Zr<sub>3</sub>ZnIn<sub>2</sub> in P4/mmm by DFT (PBEsol) (remark: without LO-TO splitting) → highest phonon wavenumber at q = 0 (without LO–TO splitting) 196 cm⁻¹
CrIr<sub>5</sub> in Amm2 by DFT (PBEsol) (remark: without LO-TO splitting) → highest phonon wavenumber at q = 0 (without LO–TO splitting) 267 cm⁻¹
TiW<sub>2</sub>NbO<sub>8</sub> in Cmmm by SevenNet-0 (machine-learned potential) (remark: doubtful: it relaxed to a cell whose proportions differ from the given one's by over 8%; without LO-TO splitting) → highest phonon wavenumber at q = 0 (without LO–TO splitting) 554 cm⁻¹
Ni2Cu7 in P-31m by PET-OMat-S (machine-learned potential) (remark: without LO-TO splitting) → highest phonon wavenumber at q = 0 (without LO–TO splitting) 246 cm⁻¹
Al<sub>4</sub>P<sub>3</sub>As in P3m1 by PET-OMat-S+D3(BJ) (machine-learned potential) (remark: without LO-TO splitting) → highest phonon wavenumber at q = 0 (without LO–TO splitting) 462 cm⁻¹
La<sub>2</sub>PdAgGe<sub>2</sub> in P-6m2 by SevenNet-l3i5 (machine-learned potential) (remark: without LO-TO splitting) → highest phonon wavenumber at q = 0 (without LO–TO splitting) 173 cm⁻¹
Fe<sub>2</sub>Pd<sub>6</sub>Au in Fmmm by MACE-MPA-0 (machine-learned potential) (remark: without LO-TO splitting) → highest phonon wavenumber at q = 0 (without LO–TO splitting) 203 cm⁻¹
MgAgCu<sub>2</sub> in I4/mmm by DFT (PBEsol) (remark: without LO-TO splitting) → highest phonon wavenumber at q = 0 (without LO–TO splitting) 285 cm⁻¹
LaTiAlGe<sub>2</sub> in I-4m2 by PET-OMat-S (machine-learned potential) (remark: without LO-TO splitting) → highest phonon wavenumber at q = 0 (without LO–TO splitting) 289 cm⁻¹
CuZnAs in P-3m1 by PET-MAD-S 1.6 (machine-learned potential) (remark: without LO-TO splitting) → highest phonon wavenumber at q = 0 (without LO–TO splitting) 227 cm⁻¹
TiNb2Ru6Al3 in Immm by MACE-MPA-0 (machine-learned potential) (remark: without LO-TO splitting) → highest phonon wavenumber at q = 0 (without LO–TO splitting) 334 cm⁻¹
Sc5HfZn6 in Cmmm by DFT (PBEsol) (remark: without LO-TO splitting) → highest phonon wavenumber at q = 0 (without LO–TO splitting) 243 cm⁻¹
YIn<sub>6</sub> in P4/nbm by PET-MAD-S 1.6 (machine-learned potential) (remark: without LO-TO splitting) → highest phonon wavenumber at q = 0 (without LO–TO splitting) 195 cm⁻¹
Y2Cu2Ga in Immm by PET-OMAD-S (machine-learned potential) (remark: without LO-TO splitting) → highest phonon wavenumber at q = 0 (without LO–TO splitting) 199 cm⁻¹
HfZrTi2S8 in C2/m by MACE-MPA-0+D3(BJ) (machine-learned potential) (remark: without LO-TO splitting) → highest phonon wavenumber at q = 0 (without LO–TO splitting) 343 cm⁻¹
Ta<sub>3</sub>Ga<sub>2</sub>N in P4<sub>1</sub>32 by DFT (PBEsol) (remark: without LO-TO splitting) → highest phonon wavenumber at q = 0 (without LO–TO splitting) 646 cm⁻¹
K<sub>4</sub>PdAs<sub>2</sub> in R-3m by PET-OMAD-S (machine-learned potential) (remark: without LO-TO splitting) → highest phonon wavenumber at q = 0 (without LO–TO splitting) 288 cm⁻¹
CrCo<sub>3</sub> in I4/mmm by MEAM (force field) (remark: without LO-TO splitting) → highest phonon wavenumber at q = 0 (without LO–TO splitting) 226 cm⁻¹
TiPtO<sub>4</sub> in I4<sub>1</sub>md by DFT (PBEsol) (remark: without LO-TO splitting) → highest phonon wavenumber at q = 0 (without LO–TO splitting) 755 cm⁻¹
FeCo3Ni4 in R3m by DFT (PBEsol) (remark: without LO-TO splitting) → highest phonon wavenumber at q = 0 (without LO–TO splitting) 303 cm⁻¹
PdTl<sub>2</sub>Br<sub>2</sub>Cl<sub>4</sub> in I4/mmm by DFT (PBEsol) (remark: without LO-TO splitting) → highest phonon wavenumber at q = 0 (without LO–TO splitting) 342 cm⁻¹
Co4Ni3 in P63/m by DFT (PBEsol) (remark: without LO-TO splitting) → highest phonon wavenumber at q = 0 (without LO–TO splitting) 305 cm⁻¹
K<sub>2</sub>PdNiH<sub>6</sub> in P-3m1 by PET-OMat-S (machine-learned potential) (remark: without LO-TO splitting) → highest phonon wavenumber at q = 0 (without LO–TO splitting) 1451 cm⁻¹
Ag<sub>3</sub>Cu<sub>4</sub> in I4/mmm by EAM (force field) (remark: without LO-TO splitting) → highest phonon wavenumber at q = 0 (without LO–TO splitting) 243 cm⁻¹
Y<sub>3</sub>RhPd<sub>2</sub>InSn<sub>2</sub> in Amm2 by SevenNet-0 (machine-learned potential) (remark: doubtful: it relaxed to a cell whose proportions differ from the given one's by over 8%; without LO-TO splitting) → highest phonon wavenumber at q = 0 (without LO–TO splitting) 169 cm⁻¹
Mg<sub>2</sub>Au<sub>2</sub>Ag in P4/mbm by DFT (PBEsol) (remark: without LO-TO splitting) → highest phonon wavenumber at q = 0 (without LO–TO splitting) 306 cm⁻¹
La<sub>3</sub>Pd<sub>2</sub>Sn<sub>4</sub> in C2/m by PET-OMat-S (machine-learned potential) (remark: without LO-TO splitting) → highest phonon wavenumber at q = 0 (without LO–TO splitting) 179 cm⁻¹
Sc<sub>2</sub>PBi in R-3m by DFT (PBEsol) (remark: without LO-TO splitting) → highest phonon wavenumber at q = 0 (without LO–TO splitting) 332 cm⁻¹
HfTi<sub>3</sub>C<sub>2</sub>N<sub>2</sub> in P4mm by DFT (PBEsol) (remark: without LO-TO splitting) → highest phonon wavenumber at q = 0 (without LO–TO splitting) 674 cm⁻¹
Hf<sub>2</sub>Zr<sub>2</sub>Nb<sub>3</sub>N<sub>7</sub> in C2/m by PET-OMat-S (machine-learned potential) (remark: without LO-TO splitting) → highest phonon wavenumber at q = 0 (without LO–TO splitting) 579 cm⁻¹
CuInSn<sub>2</sub> in P4/mmm by PET-OMat-S (machine-learned potential) (remark: without LO-TO splitting) → highest phonon wavenumber at q = 0 (without LO–TO splitting) 112 cm⁻¹
Sr<sub>4</sub>SnP in P4/mmm by SevenNet-0 (machine-learned potential) (remark: without LO-TO splitting) → highest phonon wavenumber at q = 0 (without LO–TO splitting) 143 cm⁻¹